{"compound": "Y₃Sc₃RhPb₂", "space_group": "#189", "method": "PET-OMAD-S (machine-learned potential)", "C44 [GPa]": 43.18, "frequency of the highest optical mode at Γ in the computed cell [cm-1]": 226.2, "νH": 0.300, "longitudinal wave speed cL in a polycrystal [km s⁻¹]": 3.872, "transverse wave speed cT in a polycrystalline solid [km s⁻¹]": 2.070, "ΘD (elastic) [K]": 236.4}
{"compound": "α-RhBi₂", "experiment": "RhBi2 (phase not stated): band gap = 0 eV (a metal, no gap)", "method": "HSE", "calculated band gap [eV]": 0.00}